First-principles data

compound; space group; case; theory; remark; result; experimental value
InMg3Te12Zn8; #1; -; HSEsol; -; formation energy -0.63 eV per atom; -
BaCaO4Si; #143; -; HSE06 hybrid DFT; -; calculated band gap 6.34 eV; -
BaHf4Lu2S12; #63; -; DD-RSH-CAM with spin-orbit coupling; -; calculated band gap 2.91 eV; -
In2S3Sr2 (100) surface; #199; -; r²SCAN+rVV10; -; surface energy 0.66 J/m²; -
Nb20Co3Pt6Al; P2/m; neutral Co vacancy, Co-rich; r2SCAN meta-GGA; -; formation energy 2.41 eV; -
N6Ta2Zr3; #166; -; r2SCAN meta-GGA; -; volume 12.2 Å³ per atom; -
beta-MoO3; P21/c; -; r²SCAN+U; -; formation energy -1.90 eV per atom; MoO3 (MoO3 type, Pnma): formation enthalpy -745.6 kJ/mol (298 K)
Cu4SiP11; P-4; -; r2SCAN meta-GGA; -; formation energy -0.12 eV per atom; -
Co2HfGe; P63/mmc; -; r2SCAN meta-GGA; -; "largest atomic moment 1.22 μB; magnetisation 0.00 T; size of the spin polarisation at Fermi level 0.00 %; lead of parallel spins over the best other order -45 meV per magnetic atom"; -
IrO2; Pa-3; -; r2SCAN meta-GGA; -; "shear modulus 159 GPa; Young's modulus 410 GPa"; -
Nb2S9Ti; #11; -; r²SCAN+rVV10; -; "shear modulus 28 GPa; Young's modulus 70 GPa"; -
PbPtCl4; Cmc21; (001) surface; r2SCAN meta-GGA; may be polar; surface energy 0.14 J/m²; -
IrNaS2 (0001) surface; #164; alternative termination; r2SCAN meta-GGA; may be polar; surface energy 1.20 J/m²; -
As2Be2Mn; #164; -; HSE06 hybrid DFT; -; calculated band gap 0.57 eV; -
CsY3In2Se6; P-1; -; HSE06 hybrid DFT; -; calculated band gap 2.12 eV; -
AsCoTa; #62; -; r2SCAN meta-GGA; -; magnetic moment 0.26 μB per atom; -
chalcopyrite As2MgSi; -; -; a fit to the RPA's screening (on r²SCAN's bands); -; inverse range of the screening 1.16 Å⁻¹; -
Al3Fe10Pt17; #2; -; r2SCAN meta-GGA; -; "largest atomic moment 3.32 μB; magnetisation 0.98 T; size of the spin polarisation at Fermi level 44 %; lead of parallel spins over the best other order 21.1 meV per magnetic atom"; -
B30CrNb14; #191; -; r2SCAN meta-GGA; -; magnetic moment 0.07 μB per atom; -
GeH8O16Si3Sr4; #5; -; r2SCAN meta-GGA; -; "density 3.63 g/cm³; energy above competing phases 6 meV/atom; cohesive energy 5.09 eV/atom"; -
BiCl4Fe; #126; -; r²SCANh; -; formation energy -1.11 eV per atom; -
AlGaGeNb; #119; -; r2SCAN meta-GGA; -; "shear modulus 57.2 GPa; Young's modulus 150 GPa"; -
GaMnNi2; #139; -; r2SCAN meta-GGA; -; "shear modulus 69 GPa; Young's modulus 183 GPa"; -
Cr4La11N20Th; #8; -; r2SCAN meta-GGA; -; magnetic moment 0.00 μB per atom; -
HfSnY; #129; -; r2SCAN meta-GGA; -; shear modulus 42 GPa; -
ScTe3; #156; -; r²SCAN+D4; -; volume 31.3 Å³ per atom; -
Ba9Sc2Hf6O23F2; I4/mmm; -; HSE06 hybrid DFT; -; calculated band gap 5.13 eV; -
CsLiSe3U; #63; -; r²SCAN+rVV10; -; formation energy -1.60 eV per atom; -
ZnBeS2; Pmc21; -; r2SCAN meta-GGA; -; volume 16.9 Å³ per atom; -
GaGe2Nb2Si; #51; -; r2SCAN meta-GGA; -; volume 16.1 Å³ per atom; -
WZ AlAs; -; -; HSE06 hybrid DFT; -; calculated band gap 2.39 eV; AlAs (F-43m): band gap 2.16 eV (approximate)
AlBaLaO6Ti; #100; -; DFT (PBEsol); -; "density 6.35 g/cm³; energy above competing phases 27 meV/atom"; -